2H-aluminium nitride, defect pair of O at the N position and Y at the Al position (O_N–Y_Al), charge 0, spin 1/2, about C1 symmetry, nucleus: Al with 4 N at 1.85 to 1.90 Å, 5.37 Å from the atom with the most spin | DFT-HSE06 (remark: this charge is never the stable one) | ²⁷Al quadrupolar coupling constant -2.34 MHz | electric field gradient asymmetry parameter 0.23 | N↑ − N↓ in the atom's Voronoi cell 0.005 electrons | spin-up minus spin-down s occupation in the atom's PAW sphere 0.002 electrons | site-projected net spin of p character (PAW sphere) 0.001 electrons | Nd↑ − Nd↓ in the atom's PAW sphere 0.001 electrons
α-aluminum(III) oxide, Ir at the Al position (Ir_Al), charge +3, spin 3/2, about C3 symmetry, nucleus: Al with 6 O at 1.78 to 2.12 Å, 2.92 Å from the atom with the most spin, mean of 3 alike | DFT-HSE06 | ²⁷Al quadrupolar coupling constant -4.50 MHz | electric field gradient asymmetry parameter 0.37 | N↑ − N↓ in the atom's Voronoi cell 0.003 electrons | spin-up minus spin-down s occupation in the atom's PAW sphere 0.001 electrons | site-projected net spin of p character (PAW sphere) 0.001 electrons